First-principles data

Formula & Space group & System & Method & Result \\
\hline
Al$_{2}$NiO$_{4}$ (110) & #91 & Al termination above 2 O & r²SCAN+U & displacement of surface aluminum atoms away from the middle of the slab -1.17 Å \\
BaPt2S3 & P41212 & (100) surface, ending in Pt over S & r2SCAN & displacement of surface platinum atoms away from the middle of the slab -0.21 Å \\
Pr$_{2}$SiO$_{4}$CN$_{2}$ (100) & #2 & N termination above Pr & r2SCAN & displacement of surface nitrogen atoms away from the middle of the slab -0.01 Å \\
YScTe3 & P21/m & (001) surface, ending in Te over Y & r²SCAN+rVV10 & displacement of surface tellurium atoms away from the middle of the slab 0.10 Å \\